First-principles data

HSE06 gives the (101) surface of rutile-type manganese difluoride (outermost layer F, subsurface Mn, from the bulk band edges) a conduction band minimum below the vacuum level of 2.33 eV.
r²SCAN gives the (010) surface of NbCuO₃ (#14) (outermost layer 2 O, subsurface O, from the bulk band edges) a conduction band minimum below the vacuum level of 4.67 eV.
HSE06 predicts that the (101) surface of AlZn₂AgTe₄ (#121) (outermost layer half a layer of Ag, subsurface Te, from the bulk band edges) has a conduction band minimum below the vacuum level of 3.49 eV.
HSE06 gives the (102) surface of CuSrSF (#129) (outermost layer CuF, subsurface SrS, from the bulk band edges) a conduction band minimum below the vacuum level of 1.37 eV.
r²SCAN predicts that the (100) surface of tetragonal yttrium oxyfluoride (outermost layer YOF, subsurface YOF, from the bulk band edges) has a conduction band minimum below the vacuum level of 0.11 eV.
HSE06 predicts that the (001) surface of BaSrTiSe4 (P21/m) (ending in Ba over Se, from the bulk band edges) has a conduction band minimum below the vacuum level of 1.66 eV.
r²SCAN+U gives the (010) surface of mullite-type Mn₂LaO₅ (outermost layer 2 O, subsurface La, from the bulk band edges) a conduction band minimum below the vacuum level of 4.88 eV.
r²SCAN+rVV10 predicts that the (101) surface of BeZnTe₂ (#122) (outermost layer half a layer of Te, subsurface Zn, from the bulk band edges) has a conduction band minimum below the vacuum level of 3.54 eV.